Hole transport in Hg2 Se4 Sn1 [I4̄] was studied in HSE06 with spin–orbit coupling, where its Seebeck coefficient S at T = 600 K and doping concentration 1e+18 cm⁻³ equals 582 μV/K, its Seebeck coefficient S at T = 600 K and doping concentration 1e+19 cm⁻³ equals 388 μV/K, its Seebeck coefficient S at T = 600 K and doping concentration 1e+20 cm⁻³ equals 218 μV/K and its Seebeck coefficient S at T = 600 K and doping concentration 1e+21 cm⁻³ equals 94 μV/K. Conduction electrons in C3 N6 Y2 [R3̄c] was studied in HSE06 with spin–orbit coupling, where its maximum S²σ/τ at 300 K equals 19 ×10¹⁰ W/(m K² s), its maximum S²σ/τ at 600 K equals 31 ×10¹⁰ W/(m K² s) and its maximum S²σ/τ at 900 K equals 37 ×10¹⁰ W/(m K² s). Within DFT-r2SCAN, open-framework Si (Si24) (300 K) is found to have a 50% quantile of the κL-weighted phonon frequency distribution of 88 cm-1 and a 90% quantile of the κL-weighted phonon frequency distribution of 185 cm-1. Ba3 S1 Te2 [P3̄m1] was studied in r2SCAN+rVV10 and r2SCAN, where its average LO phonon energy equals 22 meV. Within r2SCAN+U, Fe1 O6 Sb1 Ti1 [P4₂nm] (600 K) is found to have a Λ_median of heat-carrying phonons of 21 nm, a median group velocity of heat-carrying phonons of 4.1 km/s and a median τ of heat-carrying phonons of 4.7 ps. Ag1 Ca1 La1 Te3 [P2₁/m] (300 K) was studied in r2SCAN+rVV10, where its median heat-carrier speed in the least thermally conductive direction equals 1.0 km/s and its median lifetime of the phonons responsible for heat conduction along the hardest heat-flow direction equals 21 ps. Within r2SCAN with spin–orbit coupling, hole transport in cubic perovskite RbPbCl₃ [Pm3̄m] is found to have a maximum S²σ/τ at 300 K of 1.6 ×10¹⁰ W/(m K² s), a maximum S²σ/τ at 600 K of 4.4 ×10¹⁰ W/(m K² s) and a maximum S²σ/τ at 900 K of 9.1 ×10¹⁰ W/(m K² s). Al1 H4 Th2 [I4/mcm] was studied in HSE06 with spin–orbit coupling, where its σa/τ (undoped, 300 K) equals 210 ×10¹⁸ per Ω m s, its σa/τ (undoped, 600 K) equals 210 ×10¹⁸ per Ω m s, its σa/τ (undoped, 900 K) equals 210 ×10¹⁸ per Ω m s, its σcc/τ at zero doping and T = 300 K equals 370 ×10¹⁸ per Ω m s, its σcc/τ at zero doping and T = 600 K equals 370 ×10¹⁸ per Ω m s and its σcc/τ at zero doping and T = 900 K equals 380 ×10¹⁸ per Ω m s. Se2 Si1 Sr2 Te2 [P2₁/m] was studied in r2SCAN+rVV10, where its mean Sr on-site force constant equals 53 N/m, its mean Si on-site force constant equals 221 N/m, its mean Te on-site force constant equals 80 N/m and its mean Se on-site force constant equals 117 N/m. Within HSE06 with spin–orbit coupling, electrons in Na2Pd(SeO4)2 [P-1] (remark: The electrons are so heavy that they may hop rather than move in bands, which the calculation assumes) is found to have a Seebeck coefficient S at T = 900 K and doping concentration 1e+18 cm⁻³ of -799 μV/K, a Seebeck coefficient S at T = 900 K and doping concentration 1e+19 cm⁻³ of -600 μV/K, a Seebeck coefficient S at T = 900 K and doping concentration 1e+20 cm⁻³ of -402 μV/K and a Seebeck coefficient S at T = 900 K and doping concentration 1e+21 cm⁻³ of -199 μV/K. Within r2SCAN with spin–orbit coupling, conduction electrons in Be1 Mg1 P4 Sn2 [I4̄] is found to have a max. power factor/τ (Seebeck magnitude ≥ 100 μV/K, T = 300 K) of 12 ×10¹⁰ W/(m K² s). Within r2SCAN with spin–orbit coupling, Zr2Ni2GaSb [I-42d] (remark: The undoped crystal's own electrons and holes change the coefficient by 10 μV/K or more up to 10¹⁸ per cm³ at 600 K and up to 10²⁰ at 900 K, and the second set's often at heavier doping and lower temperature too. Those values, of which some even have their sign reversed, hang on the gap, and on giving electrons and holes the same relaxation time. HSE06 gives these bands a gap of 0.71 eV) is found to have a σa/τ (undoped, 600 K) of 0.022 ×10¹⁸ per Ω m s, a σa/τ (undoped, 900 K) of 0.39 ×10¹⁸ per Ω m s, a σcc/τ at zero doping and T = 600 K of 0.019 ×10¹⁸ per Ω m s and a σcc/τ at zero doping and T = 900 K of 0.33 ×10¹⁸ per Ω m s. perovskite CaTcO₃ (300 K) was studied in DFT-r2SCAN, where its 50% quantile of the κL-weighted phonon frequency distribution equals 92 cm-1 and its 90% quantile of the κL-weighted phonon frequency distribution equals 254 cm-1. Within DFT-r2SCAN, K1 Na1 O7 P2 Zn1 [P2₁/c] (300 K) is found to have a Λ_median of heat-carrying phonons of 6.2 nm, a median group velocity of heat-carrying phonons of 2.4 km/s and a median τ of heat-carrying phonons of 2.6 ps. Within DFT-r2SCAN, D019 MoCo₃ (300 K) (remark: metallic, and in good metals electrons carry most of the heat; the lattice part leaves out scattering by electrons, so may be too high) is found to have an a-axis lattice thermal conductivity of 23 W/(m K), a lattice thermal conductivity along the b axis of 23 W/(m K) and a κph ∥ c of 34 W/(m K). Mo3 Se6 Te2 W1 [P3m1] (300 K) was studied in r2SCAN+rVV10, where its a-axis lattice thermal conductivity equals 40 W/(m K), its lattice thermal conductivity along the b axis equals 40 W/(m K) and its κph ∥ c equals 1.2 W/(m K). Within DFT-r2SCAN, RbErO2 [R-3m] is found to have a highest LO frequency of the IR-active modes of 507 cm-1. Within r2SCAN+U, Fe1 Na4 O3 [Cc] (300 K) is found to have a lattice thermal conductivity κL of an individual 100 nm crystallite along the a axis of 1.5 W/(m K), a lattice contribution to the thermal conductivity along b within one grain of size 100 nm of 1.7 W/(m K) and a κL ∥ c (within one 100 nm grain) of 1.6 W/(m K). YPt2B2C [I4/mmm] was studied in PBEsol with spin–orbit coupling, where its superconducting gap Δ equals 3.2 meV, its relative width of the superconducting gap distribution equals 42 %, its superconducting London penetration depth equals 63 nm, its coherence length equals 14 nm, its electronic heat capacity coefficient renormalised by electron-phonon coupling equals 15 mJ/(K² mol of formula units) and its sum of the spin-up and spin-down DOS at the Fermi energy equals 0.46 per eV per atom. Within DFT-HSE06, BiCuS [P1] is found to have an optical permittivity ε_opt of 14.8, a RI of 3.85, a refractive index anisotropy (Δn) of 0.889, an optical reflectivity at photon energies below Eg of 0.345 and an electronic polarisability of 14.1 Å³ per formula unit. Ge1 In2 Te1 [I4̄2d] was studied in r2SCAN with spin–orbit coupling (remark: The undoped crystal's own electrons and holes change the coefficient by 10 μV/K or more up to 10¹⁸ per cm³ at 300 K, up to 10¹⁹ at 600 K and up to 10¹⁹ at 900 K, and the second set's often at heavier doping and lower temperature too. Those values, of which some even have their sign reversed, hang on the gap, and on giving electrons and holes the same relaxation time. r2SCAN usually makes a gap too narrow. HSE06 gives these bands a gap of 0.36 eV), where its Seebeck coefficient at zero doping and T = 300 K equals -165 μV/K, its Seebeck coefficient at zero doping and T = 600 K equals -106 μV/K and its Seebeck coefficient at zero doping and T = 900 K equals -86 μV/K. Within r2SCAN+rVV10, As1 In1 Sr1 [Pnma] (300 K) is found to have a 50% quantile of the κL-weighted phonon frequency distribution of 39 cm-1 and a 90% quantile of the κL-weighted phonon frequency distribution of 93 cm-1. La2 O12 W3 [C2/c] (300 K) was studied in DFT-r2SCAN, where its a-axis lattice thermal conductivity equals 1.9 W/(m K), its lattice thermal conductivity along the b axis equals 1.7 W/(m K) and its κph ∥ c equals 1.5 W/(m K). Within DFT-r2SCAN, ordered Mg₀.₅Cd₀.₅O [Cm] (600 K) is found to have a lattice thermal conductivity (kL) of 6.5 W/(m K), an isotopically pure lattice thermal conductivity of 6.6 W/(m K), a lattice thermal conductivity including grain-boundary scattering (100 nm grains) of 4.7 W/(m K), a lattice contribution to the thermal diffusivity of 2.3 mm²/s, a CV per unit volume of 2.80 MJ/(m³ K) and a heat-capacity-weighted anharmonic phonon linewidth as a percentage of frequency of 2.4.